orthorhombic RhPtZnCd [Pmmm, #47] by HSE06 -> incompressibility 164 GPa
ScZrTaO6 [P42nm], +2.4% biaxial strain in the (001) plane, other dimensions held by r²SCAN+rVV10 -> strain energy per atom 18.96 meV/atom, average in-plane stress (σ_xx + σ_yy)/2 (tensile > 0) 9.858 GPa